Simulation summary

compound	case	method	avg. bond length (stretching bonds) [angstrom]
α-cristobalite SiO2(101) with 4.9 single silanols per nm²	band of the Si-O stretch of OH bonded to Si (mixed with the bend of OH bonded to Si; motion of the slab's own bonds; 5 modes per cell) at the reacting site before the step O-H* + InMe3 → O-InMe2* + CH4, 1.6 nm² cell	DFT (PBEsol)	1.641